Simulation summary

r2SCAN predicts that a gadolinium dopant on a hafnium site (Gd$_{\mathrm{Hf}}$) in ordered Hf$_{0.5}$Zr$_{0.5}$O$_2$ (space group P2$_1$, No. 4) (an ordered alloy) has a Q$_{Bader}$(Gd), q = +1 of 2.19 e and a Q$_{Bader}$(Gd), q = -1 of 2.20 e.